monoclinic Sc₂Pt₂Zn₃ (C2/m, No. 12) was studied in DFT (r2SCAN), where its C11 equals 163 GPa, its C12 equals 102 GPa, its C13 equals 82.3 GPa, its C22 equals 191 GPa, its C23 equals 108 GPa and its C33 equals 155 GPa. Within r²SCAN+rVV10, monoclinic Sc₃In₂Te₆ (C2/m, No. 12) is found to have a C11 of 71.9 GPa, a C12 of 18.7 GPa, a C13 of 20.9 GPa, a C22 of 71.9 GPa, a C23 of 20.9 GPa and a C33 of 61.2 GPa. Within r²SCAN+U, monoclinic K₂Co(SeO₄)₂·6H₂O (P2₁/c, No. 14) is found to have a C11 of 38.2 GPa, a C12 of 19.9 GPa, a C13 of 21.3 GPa, a C22 of 40.2 GPa, a C23 of 17.0 GPa and a C33 of 46.1 GPa. Within DFT (r2SCAN), tetragonal BaYIn₂ (P4/mmm, No. 123) is found to have a C11 of 47.3 GPa, a C12 of 39.8 GPa, a C13 of 28.1 GPa, a C33 of 69.3 GPa, a C44 of 29.8 GPa and a C66 of 39.7 GPa.